Simulation summary

| Crystal | Symmetry | Case | Method | Remark | Result |
|---|---|---|---|---|---|
| tetragonal CuAl2 | I4/mcm, No. 140 | Re dopant on an Al site (Re_Al) | RPBE + defect scattering theory | not checked against measurements | orientationally averaged specific residual resistivity (dilute limit) 18.1 μΩ cm per at.% |
| tetragonal Al3Zr | I4/mmm, No. 139 | N interstitial (N_i), ZrAl3 prototype, tI16 | r²SCAN + defect scattering theory | not checked against measurements; another form has nearly the same energy | orientationally averaged specific residual resistivity (dilute limit) 22.8 μΩ cm per at.%; residual resistivity increase per at.% of defects along [100], dilute limit 14.3 μΩ cm per at.%; out-of-plane (c-axis) residual resistivity per at.%, dilute limit 39.8 μΩ cm per at.% |